First-principles data

| Crystal | Space group | Case | Functional | Remark | Result |
|---|---|---|---|---|---|
| trigonal BaCaMgO8Si2Sr | P3m1, trigonal | +3% [0001] uniaxial strain | DFT-PBE | doubtful | directionally averaged hole effective mass (harmonic mean) 2.872 m0 |
| trigonal ordered AlAs0.5Sb0.5 | P3m1, trigonal | +2% [1-100] uniaxial strain | DFT (LDA) | doubtful: the gap is so narrow that the bands may be inverted | directionally averaged hole effective mass (harmonic mean) 0.238 m0 |
| tetragonal AsCCsLuSc | P4_2mc, tetragonal | - | DFT-PBEsol | - | directionally averaged hole effective mass (harmonic mean) 0.745 m0; energy relative to the ordered P4mm structure 1.032 meV/atom |
| orthorhombic Hf2MgO5 | Cmcm, orthorhombic | +1% (010) biaxial strain | DFT-PBEsol | doubtful | directionally averaged hole effective mass (harmonic mean) 1.043 m0 |
| triclinic HfN4O2Si2Ti | P1, triclinic | - | DFT-PBE | - | directionally averaged hole effective mass (harmonic mean) 1.387 m0 |
| monoclinic Al5As6In2P | Cm, monoclinic | +3.6% [100]/[010] shear strain | DFT-PBE | - | directionally averaged hole effective mass (harmonic mean) 0.191 m0; ΔE vs. the undeformed cell 2.872 meV/atom; shear stress σs 1.035 GPa |
| monoclinic CdMgO4Zn2 | Cm, monoclinic | - | DFT-PBEsol | - | directionally averaged hole effective mass (harmonic mean) 0.535 m0 |
| Sr2HfZrO6 | I4/m | - | DFT (LDA) | doubtful | directionally averaged hole effective mass (harmonic mean) 2.391 m0 |
| monoclinic GeO8Si2Zr | C2/m, monoclinic | +2.4% (001) biaxial strain | DFT-PBEsol | - | directionally averaged hole effective mass (harmonic mean) 1.566 m0; ΔE vs. the undeformed cell 13.11 meV/atom; mean in-plane stress (negative in compression) 9.295 GPa |
| orthorhombic Al2LaO6Y | Imm2, orthorhombic | - | AM05 | doubtful | directionally averaged hole effective mass (harmonic mean) 1.031 m0 |
| B-Ta2O5 | C2/c | - | DFT-PBEsol | - | directionally averaged hole effective mass (harmonic mean) 3.866 m0 |
| orthorhombic AlBN2 | Pmm2, orthorhombic | under an applied pressure of 4.5 GPa | r2SCAN+D3(BJ) | doubtful | directionally averaged hole effective mass (harmonic mean) 1.098 m0 |